- monoclinic V3P5 (Cm): r2SCAN theoretical band gap 0.00 eV
- inverse perovskite SnCa3O: r2SCAN theoretical band gap 0.14 eV